Sc₂Te (#186) / MACE-MPA-0 (machine-learned potential) / lowest optical-branch frequency at the BZ center (negative for an imaginary mode): 48.35 cm^-1